DFT results

Experiment gives CrB (Cmcm) a formation enthalpy of -75.3 kJ/mol (298.15 K). We ran PBE on orthorhombic CrB and found that its formation energy is -0.53 eV/atom. When SCl4 (space group P-1) is calculated with r²SCAN+D4, the static dielectric constant is 8.5.